Computed values

formula & space group & case & theory & E_vac − E_VBM [eV] \\
\hline
HfO2 (hafnium oxide) & Pca21 & (110) surface, terminated by 2 O over O, from the bulk band edges & HSE & 7.02 \\